magnesium dodecaboride (110) surface (Fm-3m) by r²SCAN+rVV10 (remark: the crystal distorts in a learned potential) => semilocal electron affinity 4.63 eV, semilocal ionisation energy 5.17 eV
thulium hafnate (10-1) surface (P1) by r2SCAN meta-GGA (remark: from the mean of two faces 1.9 eV apart; a learned potential puts a cut that couldn't be used 0.32 J/m² lower; 4f levels left out) => semilocal electron affinity 1.05 eV, semilocal ionisation energy 5.57 eV
Ge$_{3}$Se$_{5}$F$_{2}$ (001) surface (I-4) by r²SCAN+rVV10 => semilocal electron affinity 5.53 eV, semilocal ionisation energy 7.33 eV
Cs$_{2}$Li$_{2}$SeS (10-12) surface (P-6m2) by r2SCAN meta-GGA (remark: about 0.3 eV less on a face of like energy) => semilocal electron affinity 1.06 eV, semilocal ionisation energy 3.59 eV